Task: estimate the B2GP-PLYP-D3(BJ)//ωB97X-D3(BJ) result for the electron-attachment-induced cleavage of vapor-phase TaOCl2 into neutral TaOCl and the atomic chlorine anion (remark: not checked against measurements; a ground state's spin is unsure; lacks the spin-orbit correction).
Answer: E_th (thermochemical, 0 K) 1.86 eV

Task: estimate the PBE0-D3(BJ)//ωB97X-D3(BJ) result for the gas-phase ion-pair formation e⁻ + Ru(chd)(CO) → Ru(CO)⁻ + chd⁺ + e⁻ (chd: 1,3-cyclohexadiene) (remark: not checked against measurements).
Answer: E_th (thermochemical, 0 K) 9.36 eV